Simulation summary

Task: estimate the r2SCAN+rVV10//rev-vdW-DF2 result for SiH3 adsorbed on the CH3-precovered (5.2 nm⁻²), Ni/Si-terminated NiSi(111) surface (simulation cell of 1.16 nm² in the surface plane) (remark: the same calculation in rev-vdW-DF2 missed its lab check on clean surfaces).
Answer: formation energy (reference species: SiH4(g), H2(g)) -0.52 eV and adsorption energy relative to that on the clean surface (positive = destabilized) 0.45 eV

Task: estimate the HISS result for Cl_O in low-density a-InGaZnO4 (4.75 g/cm³) (threefold O site in the pristine host with Ga at 1.81 Å and In at 2.05 and 2.21 Å, EF = EC, ½Cl2 and ½O2 as references) (remark: a learned potential made the glass; not checked against measurements; one site in one model; may include the glass's own relaxation).
Answer: E_f (q = +1) 2.07 eV

Task: estimate the rev-vdW-DF2 result for CH3CH2CH2C adsorbed on Sc/Si-terminated ScSi(010) (axes c < a < b) (remark: this method missed its lab check; the program warned about an electronic state).
Answer: formation energy (reference species: CH4(g), H2(g)) 3.06 eV

Q: What does r2SCAN+rVV10//rev-vdW-DF2 give for CN adsorbed on the Mo/N-terminated (001) surface of β-Mo2N (remark: the same calculation in rev-vdW-DF2 missed its lab check)?
A: The formation energy relative to CH4(g), NH3(g) and H2(g) is 1.30 eV.